First-principles data

r²SCAN gives orthorhombic Ag2 Ga1 La1 (Amm2) an ωp of 3.06 eV, a square root of the mean-square Fermi velocity of 3.95 ×10⁵ m/s, a resistivity–mean free path product (ρλ) of 22.3 ×10⁻¹⁶ Ω m², an ωp,min of 2.71 eV, a largest principal value of ωp of 3.29 eV and a resistivity × MFP along the best axis of 19.6 ×10⁻¹⁶ Ω m².